Computed values

crystal; symmetry; method; result
Ni2CoS3; P3m1; DFT (r2SCAN); "bare plasma frequency ω_pl 3.79 eV; root-mean-square Fermi velocity 4.38 ×10⁵ m/s; bulk resistivity × electron mean free path 15.7 ×10⁻¹⁶ Ω m²; minimum plasma energy ħω_p 0.32 eV; highest plasma frequency ω_p in any direction 4.64 eV; ρ × λ (best axis) 10.5 ×10⁻¹⁶ Ω m²"
CaIr2Si2; I4/mmm; DFT (r2SCAN); "bare plasma frequency ω_pl 4.56 eV; root-mean-square Fermi velocity 7.24 ×10⁵ m/s; bulk resistivity × electron mean free path 17.3 ×10⁻¹⁶ Ω m²; minimum plasma energy ħω_p 4.21 eV; highest plasma frequency ω_p in any direction 5.20 eV; ρ × λ (best axis) 13.9 ×10⁻¹⁶ Ω m²"
Pt3Sn2; Cmcm; DFT (r2SCAN); "bare plasma frequency ω_pl 5.17 eV; root-mean-square Fermi velocity 7.39 ×10⁵ m/s; bulk resistivity × electron mean free path 14.5 ×10⁻¹⁶ Ω m²; minimum plasma energy ħω_p 4.32 eV; highest plasma frequency ω_p in any direction 6.30 eV; ρ × λ (best axis) 10.7 ×10⁻¹⁶ Ω m²"
Ta2Co3; Fdd2; DFT (r2SCAN); "bare plasma frequency ω_pl 2.45 eV; root-mean-square Fermi velocity 1.78 ×10⁵ m/s; bulk resistivity × electron mean free path 15.8 ×10⁻¹⁶ Ω m²; minimum plasma energy ħω_p 2.17 eV; highest plasma frequency ω_p in any direction 2.84 eV; ρ × λ (best axis) 11.9 ×10⁻¹⁶ Ω m²"
ScHfCu2Al4; Amm2; DFT (r2SCAN); "bare plasma frequency ω_pl 3.35 eV; root-mean-square Fermi velocity 3.85 ×10⁵ m/s; bulk resistivity × electron mean free path 18.6 ×10⁻¹⁶ Ω m²; minimum plasma energy ħω_p 2.99 eV; highest plasma frequency ω_p in any direction 3.75 eV; ρ × λ (best axis) 15.2 ×10⁻¹⁶ Ω m²"
CsCdH; Cmcm; r2SCAN+rVV10; "bare plasma frequency ω_pl 3.41 eV; root-mean-square Fermi velocity 8.55 ×10⁵ m/s; bulk resistivity × electron mean free path 36.9 ×10⁻¹⁶ Ω m²; minimum plasma energy ħω_p 0.60 eV; highest plasma frequency ω_p in any direction 4.85 eV; ρ × λ (best axis) 18.8 ×10⁻¹⁶ Ω m²"
Cu2Au5Zn; I4/mmm; DFT (r2SCAN); "bare plasma frequency ω_pl 7.46 eV; root-mean-square Fermi velocity 10.9 ×10⁵ m/s; bulk resistivity × electron mean free path 9.97 ×10⁻¹⁶ Ω m²; minimum plasma energy ħω_p 7.44 eV; highest plasma frequency ω_p in any direction 7.52 eV; ρ × λ (best axis) 9.84 ×10⁻¹⁶ Ω m²"
hcp Tc; P63/mmc; DFT (r2SCAN); "bare plasma frequency ω_pl 8.37 eV; root-mean-square Fermi velocity 6.54 ×10⁵ m/s; bulk resistivity × electron mean free path 4.88 ×10⁻¹⁶ Ω m²; minimum plasma energy ħω_p 7.66 eV; highest plasma frequency ω_p in any direction 9.62 eV; ρ × λ (best axis) 3.81 ×10⁻¹⁶ Ω m²"
BaAuSb3; P21/m; r2SCAN+rVV10; "bare plasma frequency ω_pl 4.46 eV; root-mean-square Fermi velocity 8.31 ×10⁵ m/s; bulk resistivity × electron mean free path 21.7 ×10⁻¹⁶ Ω m²; minimum plasma energy ħω_p 1.50 eV; highest plasma frequency ω_p in any direction 6.48 eV; ρ × λ (best axis) 10.6 ×10⁻¹⁶ Ω m²"
Ra2AmOsO6; Fm-3m; DFT (r2SCAN); "bare plasma frequency ω_pl 0.31 eV; root-mean-square Fermi velocity 1.50 ×10⁵ m/s; bulk resistivity × electron mean free path 858 ×10⁻¹⁶ Ω m²; degree of spin polarization of the current 100 %"
cubic Laves phase YbRh2; -; DFT (r2SCAN); "bare plasma frequency ω_pl 3.16 eV; root-mean-square Fermi velocity 1.63 ×10⁵ m/s; bulk resistivity × electron mean free path 11.2 ×10⁻¹⁶ Ω m²"
Rh2AgB; P-3m1; DFT (r2SCAN); "bare plasma frequency ω_pl 5.81 eV; root-mean-square Fermi velocity 6.20 ×10⁵ m/s; bulk resistivity × electron mean free path 9.56 ×10⁻¹⁶ Ω m²; minimum plasma energy ħω_p 5.70 eV; highest plasma frequency ω_p in any direction 6.03 eV; ρ × λ (best axis) 9.14 ×10⁻¹⁶ Ω m²"
Mg2Pd9Te; P4/mmm; DFT (r2SCAN); "bare plasma frequency ω_pl 3.58 eV; root-mean-square Fermi velocity 3.00 ×10⁵ m/s; bulk resistivity × electron mean free path 14.5 ×10⁻¹⁶ Ω m²; minimum plasma energy ħω_p 3.45 eV; highest plasma frequency ω_p in any direction 3.64 eV; ρ × λ (best axis) 14.4 ×10⁻¹⁶ Ω m²"
BaPtBi; C2/m; r2SCAN+rVV10; "bare plasma frequency ω_pl 3.18 eV; root-mean-square Fermi velocity 4.95 ×10⁵ m/s; bulk resistivity × electron mean free path 28.5 ×10⁻¹⁶ Ω m²; minimum plasma energy ħω_p 0.96 eV; highest plasma frequency ω_p in any direction 4.29 eV; ρ × λ (best axis) 20.2 ×10⁻¹⁶ Ω m²"
Pd4Au4Bi; I4/mmm; DFT (r2SCAN); "bare plasma frequency ω_pl 4.36 eV; root-mean-square Fermi velocity 6.04 ×10⁵ m/s; bulk resistivity × electron mean free path 17.8 ×10⁻¹⁶ Ω m²; minimum plasma energy ħω_p 4.12 eV; highest plasma frequency ω_p in any direction 4.79 eV; ρ × λ (best axis) 14.2 ×10⁻¹⁶ Ω m²"
AuZn8; I4/mmm; DFT (r2SCAN); "bare plasma frequency ω_pl 8.72 eV; root-mean-square Fermi velocity 12.0 ×10⁵ m/s; bulk resistivity × electron mean free path 8.26 ×10⁻¹⁶ Ω m²; minimum plasma energy ħω_p 8.35 eV; highest plasma frequency ω_p in any direction 9.42 eV; ρ × λ (best axis) 7.41 ×10⁻¹⁶ Ω m²"
La8IrGe2; C2/m; DFT (r2SCAN); "bare plasma frequency ω_pl 1.46 eV; root-mean-square Fermi velocity 1.84 ×10⁵ m/s; bulk resistivity × electron mean free path 46.6 ×10⁻¹⁶ Ω m²; minimum plasma energy ħω_p 1.05 eV; highest plasma frequency ω_p in any direction 1.83 eV; ρ × λ (best axis) 31.9 ×10⁻¹⁶ Ω m²"
MnPt6Zn; P4/mmm; DFT (r2SCAN); "bare plasma frequency ω_pl 5.68 eV; root-mean-square Fermi velocity 4.98 ×10⁵ m/s; bulk resistivity × electron mean free path 8.34 ×10⁻¹⁶ Ω m²; minimum plasma energy ħω_p 5.68 eV; highest plasma frequency ω_p in any direction 5.69 eV; ρ × λ (best axis) 8.33 ×10⁻¹⁶ Ω m²"
Rb2Ni3InF12; R-3m; r2SCAN+U; "bare plasma frequency ω_pl 0.33 eV; root-mean-square Fermi velocity 2.14 ×10⁵ m/s; bulk resistivity × electron mean free path 978 ×10⁻¹⁶ Ω m²; minimum plasma energy ħω_p 0.04 eV; highest plasma frequency ω_p in any direction 0.40 eV; ρ × λ (best axis) 657 ×10⁻¹⁶ Ω m²"
Ta3Ru4Ge; Pmmm; DFT (r2SCAN); "bare plasma frequency ω_pl 4.53 eV; root-mean-square Fermi velocity 4.19 ×10⁵ m/s; bulk resistivity × electron mean free path 10.7 ×10⁻¹⁶ Ω m²; minimum plasma energy ħω_p 2.70 eV; highest plasma frequency ω_p in any direction 6.06 eV; ρ × λ (best axis) 5.96 ×10⁻¹⁶ Ω m²"
PdAg5Au4; P4/mmm; DFT (r2SCAN); "bare plasma frequency ω_pl 7.66 eV; root-mean-square Fermi velocity 11.8 ×10⁵ m/s; bulk resistivity × electron mean free path 10.5 ×10⁻¹⁶ Ω m²; minimum plasma energy ħω_p 7.15 eV; highest plasma frequency ω_p in any direction 7.90 eV; ρ × λ (best axis) 9.38 ×10⁻¹⁶ Ω m²"
Sc5Te8; C2/m; r2SCAN+rVV10; "bare plasma frequency ω_pl 2.22 eV; root-mean-square Fermi velocity 4.46 ×10⁵ m/s; bulk resistivity × electron mean free path 47.2 ×10⁻¹⁶ Ω m²; minimum plasma energy ħω_p 1.75 eV; highest plasma frequency ω_p in any direction 2.44 eV; ρ × λ (best axis) 38.7 ×10⁻¹⁶ Ω m²"
Y2AgGa8; P4/mmm; DFT (r2SCAN); "bare plasma frequency ω_pl 5.29 eV; root-mean-square Fermi velocity 7.90 ×10⁵ m/s; bulk resistivity × electron mean free path 14.7 ×10⁻¹⁶ Ω m²; minimum plasma energy ħω_p 4.26 eV; highest plasma frequency ω_p in any direction 5.73 eV; ρ × λ (best axis) 12.9 ×10⁻¹⁶ Ω m²"
Na2MnTiS4; P2/m; DFT (r2SCAN); "bare plasma frequency ω_pl 1.11 eV; root-mean-square Fermi velocity 2.24 ×10⁵ m/s; bulk resistivity × electron mean free path 98.0 ×10⁻¹⁶ Ω m²; minimum plasma energy ħω_p 0.46 eV; highest plasma frequency ω_p in any direction 1.48 eV; ρ × λ (best axis) 56.7 ×10⁻¹⁶ Ω m²"